The etch step HBr(g) → Br (on 1 Al) + H (on 1 O), with the surface's O-Al and O-Al formed (HBr splitting its H-Br bond, starting over Al and O) on adsorbate-free α-Al₂O₃(0001) (cell area 1.37 nm²) was studied in r2SCAN+rVV10, where its zero-point correction to the reaction energy (from the separated reactants to the product) equals 0.18 eV.